{"compound": "corundum (aluminum oxide)", "system": "zinc–carbon defect pair (Zn_Al–C_Al), charge +3, spin 3/2, about C3 symmetry, nucleus: O with 3 Al at 1.86 to 1.94 Å, with the most spin, mean of 3 alike", "method": "DD-PBE0 on HSE06 geometries", "remark": "a state with opposed spins is lower; the ground state is unsure", "isotropic hyperfine interaction with the oxygen-17 nucleus [MHz]": -17.1, "anisotropic ¹⁷O hyperfine coupling constant b (A∥ = a + 2b) [MHz]": -41.6, "electric quadrupole interaction constant eQV_zz/h of O-17 [MHz]": -13.8, "site spin magnetisation (Voronoi-cell integration) [electrons]": 0.807}
{"compound": "m-hafnia", "system": "tungsten–silicon defect pair (W_Hf–Si_Hf), charge +1, spin 1/2, about C1 symmetry, nucleus: O with 1 W at 1.99 Å and 2 Hf at 2.10 to 2.14 Å, 1.99 Å from the atom with the most spin", "method": "PBEsol on HSE06 geometries", "isotropic hyperfine interaction with the oxygen-17 nucleus [MHz]": 2.94, "anisotropic ¹⁷O hyperfine coupling constant b (A∥ = a + 2b) [MHz]": -5.31, "electric quadrupole interaction constant eQV_zz/h of O-17 [MHz]": -2.37, "site spin magnetisation (Voronoi-cell integration) [electrons]": 0.045}
{"compound": "monoclinic zirconium dioxide", "space_group": "P2₁/c, no. 14", "system": "niobium–fluorine defect pair (Nb_Zr–F_O), charge 0, spin 1, on the O site with 3 Zr at a mean 2.09 Å, about C1 symmetry, nucleus: O with 3 Zr at 2.14 to 2.27 Å and 1 Nb at 2.28 Å, 2.28 Å from the atom with the most spin", "method": "r²SCAN on HSE06 geometries", "remark": "in a test radical the isotropic part was over 25% off the all-electron value", "isotropic hyperfine interaction with the oxygen-17 nucleus [MHz]": -1.66, "anisotropic ¹⁷O hyperfine coupling constant b (A∥ = a + 2b) [MHz]": 1.24}
{"compound": "HfSiO₄ (hafnium silicate)", "space_group": "I4₁/amd, no. 141", "system": "fluorine–aluminum defect pair (F_O–Al_Si), charge -1, spin 1/2, about Cs symmetry, nucleus: O with 1 Si at 1.60 Å and 2 Hf at 2.18 to 2.19 Å, 2.18 Å from the atom with the most spin, mean of 2 alike", "method": "PBEsol on HSE06 geometries", "remark": "this charge is never the stable one", "isotropic hyperfine interaction with the oxygen-17 nucleus [MHz]": 5.82, "anisotropic ¹⁷O hyperfine coupling constant b (A∥ = a + 2b) [MHz]": -0.68, "site spin magnetisation (Voronoi-cell integration) [electrons]": 0.032}